DFT results

Crystal, Space group, Functional, Remark, Result
BiCrBPTe6, "P1, #1", r2SCAN+rVV10, the magnetic order is undecided, maximum on-site magnetic moment 3.19 μ_B; saturation magnetization 0.11 T; Fermi-level spin polarization magnitude 80 %; FM stabilisation energy against the most favourable competing order 0.0 meV per magnetic atom
CuScCr4S8, "F-43m, #216", classical Monte Carlo in a field (on HSE06's couplings and r2SCAN's moments), -, peak magnitude of ΔS_M per unit volume for μ₀ΔH = 5 T 32 mJ/(cm³ K); peak magnitude of ΔS_M for μ₀ΔH = 5 T 8.7 J/(kg K)